r2SCAN+rVV10 run on orthorhombic Ba2TaSbP2 (100) surface [Pnma] finished: surface energy = 0.71 J/m²
DFT (r2SCAN) run on monoclinic Fe2Pd5Pt2 (310) surface [Cm] finished: surface energy = 1.65 J/m²